DFT results

1. PbIn2F4 in I4/mmm, 2D sheet, 3L: r²SCAN+rVV10 electron affinity 3.61 eV
2. Rb2PBr5, (100) slab, approximately 12 Å thick, indexed in the unit cell of the ordered structure: LDA electron affinity 3.66 eV
3. AlRhCl6, Pt_{Rh} in a sheet, 1 of 4 replaced: r2SCAN electron affinity 5.26 eV
4. BiAs3Se6(100) surface in P21/m, 21.9 Å slab: LDA electron affinity 5.08 eV
5. ordered Ba0.25Sr0.75S(110) surface in P4/mmm, 6.1 Å slab: HSE06 electron affinity 1.37 eV
6. hexagonal cadmium telluride(10-10) surface, 15.8 Å slab: PBE0@PBE electron affinity 3.63 eV [experiment: CdTe (F-43m): electron affinity 4.28 eV (p-type)]
7. B2S2O9 in C2, 2D sheet, 1-layer slab: LDA electron affinity 1.46 eV
8. SnInBr3(10-10) surface in R-3, 8.9 Å slab: r2SCAN electron affinity 3.03 eV